DFT results

clean Si(001)-2×1 terminated by a monolayer of Ge, reaction P (second layer) + Ge (top layer) → P (top layer) + Ge (second layer) (direct exchange between the top two layers; the two bonded atoms swap places directly, with no adatom or vacancy to help), 2.36 nm² surface cell by rev-vdW-DF2//r2SCAN+rVV10 (remark: not checked against measurements) → energy change of the reaction -0.01 eV
loss of one O atom from adsorbed CH3C(CH)O to the Al/Co-terminated CoAl(110) surface, leaving CH3CCH* and O* by optB88-vdW//rev-vdW-DF2 (remark: not checked against measurements) → reaction energy with each species adsorbed separately -1.11 eV